{"compound": "Ca2HgBr6", "space_group": "C2/m", "system": "neutral Hg-on-Ca antisite, 27-atom cell", "method": "HISS", "calculated largest energy gap near the Fermi level [eV]": 3.426, "calculated energy separation between the highest filled and lowest empty states [eV]": 3.426}
{"compound": "ZnSiN2", "space_group": "R3m", "system": "neutral Zn interstitial, 28-atom cell", "method": "r²SCAN+D3(BJ)", "calculated largest energy gap near the Fermi level [eV]": 1.827, "calculated energy separation between the highest filled and lowest empty states [eV]": 1.827}